crystal, space group, system, method, net magnetic moment μ [Bohr magnetons per atom]
Co1 Cu1, P6₃/mmc, (0001) plane strained biaxially by +1.5%, revTPSS, 0.81